Relaxed structures from a DFT study of the etch step *Ti + *OH + HF(g) → *Ti-F + H2O(g) (HF turning OH into H2O; once the site has reacted with 1 HF) on bare rutile TiO2(110)

They can include metastable forms and reference structures, such as a clean host or a free molecule. Learned potentials proposed many of the starting structures, and made any amorphous part.

A slab (FH13O78Ti36), relaxed in r2SCAN+rVV10 with the first 54 atoms held:
128
Lattice="10.9719 0 0 3.3121 10.4601 0 0 0 25" pbc="T T F"
H 0.693 0.504 6
H 3.074 2.247 6
H 5.455 3.991 6
H 7.835 5.734 6
H 10.216 7.477 6
H 12.597 9.221 6
H 6.201 1.511 6.433
O 2.484 1.582 6.391
O 4.865 3.325 6.391
H 8.581 3.255 6.433
H 10.962 4.998 6.433
O 7.245 5.068 6.391
H 2.371 6.741 6.433
O 9.626 6.812 6.391
H 4.751 8.485 6.433
O 12.007 8.555 6.391
H 7.132 10.228 6.433
O 3.415 10.299 6.391
O 6.676 0.872 7.001
O 9.057 2.615 7.001
O 11.438 4.358 7.001
O 2.846 6.102 7.001
O 5.227 7.845 7.001
O 7.608 9.588 7.001
Ti 0 0 8.27
Ti 5.486 0 8.27
O 9.032 0.152 8.27
O 4.321 1.591 8.27
Ti 2.381 1.743 8.27
Ti 7.867 1.743 8.27
O 11.413 1.895 8.27
O 6.701 3.335 8.27
Ti 4.761 3.487 8.27
Ti 10.247 3.487 8.27
O 2.821 3.639 8.27
O 9.082 5.078 8.27
Ti 1.656 5.23 8.27
Ti 7.142 5.23 8.27
O 5.202 5.382 8.27
O 11.463 6.821 8.27
Ti 4.037 6.973 8.27
Ti 9.523 6.973 8.27
O 7.583 7.125 8.27
O 2.871 8.565 8.27
Ti 6.417 8.717 8.27
Ti 11.903 8.717 8.27
O 9.963 8.869 8.27
O 5.252 10.308 8.27
O 6.676 0.872 9.538
O 9.057 2.615 9.538
O 11.438 4.358 9.538
O 2.846 6.102 9.538
O 5.227 7.845 9.538
O 7.608 9.588 9.538
O 2.403 1.727 10.294
O 4.799 3.485 10.3
O 7.163 5.219 10.317
O 9.528 6.949 10.3
O 11.927 8.702 10.294
O 3.337 10.443 10.305
Ti 3.63 2.627 11.414
Ti 10.701 7.804 11.416
O 8.64 0.687 11.53
Ti 1.227 0.857 11.466
O 11.032 2.438 11.53
O 2.428 4.183 11.532
O 9.574 9.416 11.532
Ti 13.115 9.559 11.465
Ti 6.693 0.855 11.604
O 4.75 1.029 11.553
O 7.124 2.757 11.57
Ti 11.456 4.348 11.604
Ti 6.038 4.377 11.572
O 9.516 4.508 11.57
O 4.802 5.932 11.561
Ti 8.302 6.042 11.569
O 11.879 6.25 11.553
O 7.191 7.681 11.561
O 3.289 8.001 11.563
O 5.674 9.748 11.564
Ti 9.087 2.584 11.691
Ti 2.871 6.081 11.676
Ti 5.249 7.825 11.68
Ti 7.627 9.57 11.677
O 2.397 1.736 12.835
O 4.749 3.478 12.826
O 9.549 6.992 12.826
O 11.919 8.709 12.835
O 3.323 10.459 12.84
O 7.159 5.221 12.855
O 6.713 0.836 13.517
O 9.109 2.555 13.524
O 11.471 4.321 13.517
O 2.852 6.08 13.535
O 5.238 7.841 13.534
O 7.637 9.584 13.534
Ti 0.009 0.003 14.634
Ti 2.412 1.727 14.621
Ti 4.783 3.481 14.615
Ti 9.534 6.96 14.615
Ti 11.924 8.693 14.621
O 4.306 1.608 14.941
Ti 7.794 1.653 14.883
O 6.675 3.307 14.858
Ti 10.367 3.538 14.883
O 9.128 5.104 14.859
O 5.226 5.316 14.934
O 11.463 6.849 14.943
O 7.65 7.091 14.934
O 9.077 0.112 14.963
O 11.448 1.849 14.962
O 2.862 3.582 14.963
Ti 1.716 5.241 15.005
Ti 7.171 5.204 15.042
Ti 4.065 6.972 15.004
O 2.863 8.597 14.958
Ti 6.422 8.699 15.004
O 10.017 8.821 14.964
O 5.234 10.334 14.959
Ti 8.784 10.412 15.004
O 6.693 0.872 16.051
O 9.038 2.652 16.108
O 11.444 4.35 16.051
O 2.873 6.097 16.083
O 5.257 7.817 16.077
O 7.615 9.571 16.083
H 8.673 3.152 16.849
F 7.282 5.052 16.814

A slab (F2H14O78Ti36), relaxed in r2SCAN+rVV10 with the first 54 atoms held:
130
Lattice="10.9719 0 0 3.3121 10.4601 0 0 0 25" pbc="T T F"
H 0.693 0.504 6
H 3.074 2.247 6
H 5.455 3.991 6
H 7.835 5.734 6
H 10.216 7.477 6
H 12.597 9.221 6
H 6.201 1.511 6.433
O 2.484 1.582 6.391
O 4.865 3.325 6.391
H 8.581 3.255 6.433
H 10.962 4.998 6.433
O 7.245 5.068 6.391
H 2.371 6.741 6.433
O 9.626 6.812 6.391
H 4.751 8.485 6.433
O 12.007 8.555 6.391
H 7.132 10.228 6.433
O 3.415 10.299 6.391
O 6.676 0.872 7.001
O 9.057 2.615 7.001
O 11.438 4.358 7.001
O 2.846 6.102 7.001
O 5.227 7.845 7.001
O 7.608 9.588 7.001
Ti 0 0 8.27
Ti 5.486 0 8.27
O 9.032 0.152 8.27
O 4.321 1.591 8.27
Ti 2.381 1.743 8.27
Ti 7.867 1.743 8.27
O 11.413 1.895 8.27
O 6.701 3.335 8.27
Ti 4.761 3.487 8.27
Ti 10.247 3.487 8.27
O 2.821 3.639 8.27
O 9.082 5.078 8.27
Ti 1.656 5.23 8.27
Ti 7.142 5.23 8.27
O 5.202 5.382 8.27
O 11.463 6.821 8.27
Ti 4.037 6.973 8.27
Ti 9.523 6.973 8.27
O 7.583 7.125 8.27
O 2.871 8.565 8.27
Ti 6.417 8.717 8.27
Ti 11.903 8.717 8.27
O 9.963 8.869 8.27
O 5.252 10.308 8.27
O 6.676 0.872 9.538
O 9.057 2.615 9.538
O 11.438 4.358 9.538
O 2.846 6.102 9.538
O 5.227 7.845 9.538
O 7.608 9.588 9.538
O 2.38 1.724 10.291
O 4.802 3.485 10.29
O 7.162 5.219 10.316
O 9.527 6.946 10.291
O 11.938 8.723 10.291
O 3.33 10.452 10.318
Ti 3.59 2.61 11.37
Ti 10.73 7.837 11.37
Ti 6.679 0.857 11.513
O 4.749 1.024 11.53
O 2.423 4.188 11.52
Ti 11.461 4.358 11.513
O 11.885 6.25 11.53
O 9.571 9.423 11.521
O 8.626 0.703 11.556
Ti 1.167 0.824 11.567
O 11.02 2.457 11.556
O 7.124 2.756 11.566
Ti 6.013 4.395 11.57
O 9.517 4.508 11.566
O 4.801 5.931 11.56
Ti 8.295 6.067 11.57
O 7.191 7.682 11.56
O 3.292 7.992 11.57
Ti 13.163 9.609 11.568
O 5.682 9.742 11.57
Ti 9.071 2.607 11.683
Ti 2.863 6.095 11.693
Ti 5.241 7.837 11.682
Ti 7.62 9.578 11.693
O 2.426 1.743 12.819
O 4.749 3.475 12.82
O 9.552 6.992 12.82
O 11.904 8.683 12.819
O 7.157 5.224 12.856
O 3.327 10.454 12.859
O 6.633 0.82 13.487
O 11.511 4.392 13.487
O 2.861 6.088 13.548
O 5.244 7.833 13.542
O 7.627 9.579 13.548
O 9.073 2.605 13.558
Ti 2.396 1.74 14.601
Ti 4.779 3.474 14.602
Ti 9.542 6.962 14.602
Ti 11.914 8.71 14.6
Ti 7.713 1.607 14.705
Ti 10.436 3.601 14.706
O 9.013 0.131 14.83
O 11.451 1.916 14.83
O 6.702 3.298 14.844
O 9.128 5.075 14.844
O 4.305 1.615 14.948
O 11.457 6.853 14.948
O 10 8.816 14.95
Ti 0.003 0.009 15.004
O 2.873 3.597 14.95
Ti 7.177 5.196 15.031
Ti 1.728 5.264 15.035
O 5.239 5.313 14.96
Ti 4.071 6.973 15.009
O 7.65 7.078 14.96
O 2.838 8.594 14.958
Ti 6.42 8.693 15.009
O 5.247 10.358 14.958
Ti 8.756 10.411 15.035
O 6.707 0.871 16.011
O 11.441 4.338 16.011
O 2.886 6.112 16.109
O 5.243 7.835 16.085
O 7.597 9.562 16.109
O 9.095 2.576 16.307
F 10.752 0.313 16.78
H 9.583 1.908 16.829
F 7.367 4.935 16.805
H 8.639 3.197 16.902

A slab (F2H12O77Ti36), relaxed in r2SCAN+rVV10 with the first 54 atoms held:
127
Lattice="10.9719 0 0 3.3121 10.4601 0 0 0 25" pbc="T T F"
H 0.693 0.504 6
H 3.074 2.247 6
H 5.455 3.991 6
H 7.835 5.734 6
H 10.216 7.477 6
H 12.597 9.221 6
H 6.201 1.511 6.433
O 2.484 1.582 6.391
O 4.865 3.325 6.391
H 8.581 3.255 6.433
H 10.962 4.998 6.433
O 7.245 5.068 6.391
H 2.371 6.741 6.433
O 9.626 6.812 6.391
H 4.751 8.485 6.433
O 12.007 8.555 6.391
H 7.132 10.228 6.433
O 3.415 10.299 6.391
O 6.676 0.872 7.001
O 9.057 2.615 7.001
O 11.438 4.358 7.001
O 2.846 6.102 7.001
O 5.227 7.845 7.001
O 7.608 9.588 7.001
Ti 0 0 8.27
Ti 5.486 0 8.27
O 9.032 0.152 8.27
O 4.321 1.591 8.27
Ti 2.381 1.743 8.27
Ti 7.867 1.743 8.27
O 11.413 1.895 8.27
O 6.701 3.335 8.27
Ti 4.761 3.487 8.27
Ti 10.247 3.487 8.27
O 2.821 3.639 8.27
O 9.082 5.078 8.27
Ti 1.656 5.23 8.27
Ti 7.142 5.23 8.27
O 5.202 5.382 8.27
O 11.463 6.821 8.27
Ti 4.037 6.973 8.27
Ti 9.523 6.973 8.27
O 7.583 7.125 8.27
O 2.871 8.565 8.27
Ti 6.417 8.717 8.27
Ti 11.903 8.717 8.27
O 9.963 8.869 8.27
O 5.252 10.308 8.27
O 6.676 0.872 9.538
O 9.057 2.615 9.538
O 11.438 4.358 9.538
O 2.846 6.102 9.538
O 5.227 7.845 9.538
O 7.608 9.588 9.538
O 2.403 1.73 10.295
O 4.792 3.488 10.298
O 7.16 5.223 10.314
O 9.528 6.956 10.299
O 11.924 8.702 10.295
O 3.335 10.446 10.305
Ti 3.629 2.633 11.416
Ti 10.696 7.806 11.417
O 8.636 0.688 11.531
Ti 1.224 0.862 11.467
O 11.031 2.442 11.531
O 2.424 4.184 11.541
O 9.573 9.42 11.541
Ti 13.111 9.565 11.467
Ti 6.692 0.861 11.585
O 4.752 1.031 11.552
O 7.119 2.756 11.558
Ti 6.036 4.389 11.578
Ti 11.451 4.35 11.585
O 9.518 4.512 11.559
O 4.798 5.934 11.564
Ti 8.292 6.046 11.576
O 11.877 6.248 11.552
O 7.19 7.685 11.564
O 3.287 8.003 11.562
O 5.673 9.75 11.562
Ti 9.08 2.595 11.689
Ti 2.866 6.086 11.682
Ti 5.244 7.831 11.68
Ti 7.625 9.575 11.682
O 0.008 0.002 12.841
O 2.395 1.736 12.838
O 4.76 3.47 12.83
O 7.16 5.22 12.846
O 9.553 6.98 12.83
O 11.919 8.71 12.837
O 6.717 0.856 13.523
O 9.09 2.581 13.511
O 11.451 4.323 13.522
O 2.844 6.087 13.536
O 5.233 7.849 13.534
O 7.633 9.594 13.536
Ti 10.974 0.009 14.636
Ti 2.409 1.729 14.624
Ti 4.785 3.486 14.621
Ti 9.528 6.959 14.62
Ti 11.92 8.694 14.624
O 4.305 1.611 14.948
Ti 7.775 1.654 14.867
O 6.688 3.324 14.909
Ti 10.372 3.555 14.868
O 9.108 5.097 14.909
O 5.215 5.319 14.919
O 11.462 6.851 14.947
O 7.651 7.103 14.918
O 9.073 0.12 14.961
O 11.443 1.856 14.961
O 2.867 3.589 14.956
Ti 1.718 5.246 15.013
Ti 4.063 6.976 15.004
O 2.86 8.603 14.961
Ti 6.419 8.702 15.004
O 10.009 8.819 14.955
O 5.232 10.34 14.961
Ti 8.776 10.415 15.013
Ti 7.163 5.214 15.115
O 6.699 0.865 16.048
F 9.061 2.623 16.04
O 11.449 4.344 16.048
O 2.872 6.102 16.086
O 5.257 7.816 16.076
O 7.611 9.572 16.086
F 7.169 5.206 16.869

A slab (F2H12O77Ti36), relaxed in r2SCAN+rVV10 with the first 54 atoms held:
127
Lattice="10.9719 0 0 3.3121 10.4601 0 0 0 25" pbc="T T F"
H 0.693 0.504 6
H 3.074 2.247 6
H 5.455 3.991 6
H 7.835 5.734 6
H 10.216 7.477 6
H 12.597 9.221 6
H 6.201 1.511 6.433
O 2.484 1.582 6.391
O 4.865 3.325 6.391
H 8.581 3.255 6.433
H 10.962 4.998 6.433
O 7.245 5.068 6.391
H 2.371 6.741 6.433
O 9.626 6.812 6.391
H 4.751 8.485 6.433
O 12.007 8.555 6.391
H 7.132 10.228 6.433
O 3.415 10.299 6.391
O 6.676 0.872 7.001
O 9.057 2.615 7.001
O 11.438 4.358 7.001
O 2.846 6.102 7.001
O 5.227 7.845 7.001
O 7.608 9.588 7.001
Ti 0 0 8.27
Ti 5.486 0 8.27
O 9.032 0.152 8.27
O 4.321 1.591 8.27
Ti 2.381 1.743 8.27
Ti 7.867 1.743 8.27
O 11.413 1.895 8.27
O 6.701 3.335 8.27
Ti 4.761 3.487 8.27
Ti 10.247 3.487 8.27
O 2.821 3.639 8.27
O 9.082 5.078 8.27
Ti 1.656 5.23 8.27
Ti 7.142 5.23 8.27
O 5.202 5.382 8.27
O 11.463 6.821 8.27
Ti 4.037 6.973 8.27
Ti 9.523 6.973 8.27
O 7.583 7.125 8.27
O 2.871 8.565 8.27
Ti 6.417 8.717 8.27
Ti 11.903 8.717 8.27
O 9.963 8.869 8.27
O 5.252 10.308 8.27
O 6.676 0.872 9.538
O 9.057 2.615 9.538
O 11.438 4.358 9.538
O 2.846 6.102 9.538
O 5.227 7.845 9.538
O 7.608 9.588 9.538
O 2.381 1.727 10.291
O 4.803 3.48 10.29
O 7.168 5.213 10.314
O 9.533 6.944 10.291
O 11.934 8.724 10.29
O 3.327 10.456 10.315
Ti 3.592 2.603 11.371
Ti 10.735 7.834 11.372
Ti 6.682 0.849 11.481
O 4.751 1.023 11.529
O 2.421 4.188 11.515
Ti 11.466 4.357 11.481
O 11.887 6.248 11.529
O 9.571 9.425 11.516
O 8.625 0.714 11.572
Ti 1.168 0.807 11.58
O 11.011 2.461 11.572
O 7.133 2.752 11.585
Ti 6.017 4.397 11.579
O 9.519 4.499 11.585
O 4.8 5.93 11.56
Ti 8.291 6.066 11.578
O 7.194 7.682 11.56
O 3.291 7.989 11.572
Ti 13.18 9.598 11.578
O 5.685 9.742 11.572
Ti 9.075 2.602 11.703
Ti 2.865 6.088 11.704
Ti 5.246 7.831 11.683
Ti 7.623 9.578 11.704
O 2.412 1.757 12.825
O 4.76 3.464 12.825
O 7.159 5.222 12.844
O 9.56 6.978 12.825
O 11.895 8.702 12.824
O 3.327 10.455 12.843
O 6.607 0.791 13.479
O 11.547 4.409 13.478
O 5.246 7.831 13.534
O 9.076 2.601 13.63
O 2.86 6.082 13.551
O 7.634 9.579 13.551
Ti 7.675 1.577 14.65
Ti 2.396 1.735 14.611
Ti 4.781 3.476 14.61
Ti 10.476 3.629 14.65
Ti 9.54 6.96 14.611
Ti 11.921 8.711 14.61
O 9.028 0.15 14.903
O 4.294 1.604 14.949
O 11.429 1.908 14.903
O 6.722 3.299 14.896
O 9.123 5.058 14.895
O 5.229 5.309 14.925
O 11.471 6.86 14.95
O 7.658 7.087 14.925
O 2.832 8.58 14.918
O 5.262 10.358 14.919
O 2.884 3.603 14.957
Ti 4.074 6.976 15.005
Ti 6.418 8.691 15.005
O 9.992 8.807 14.958
Ti 0.007 0.007 15.095
Ti 7.175 5.199 15.093
Ti 1.745 5.272 15.056
Ti 8.745 10.397 15.056
O 6.71 0.875 15.998
O 11.437 4.335 15.998
O 2.9 6.119 16.122
O 5.244 7.835 16.08
O 7.588 9.552 16.122
F 10.956 0.035 16.853
F 7.203 5.162 16.851
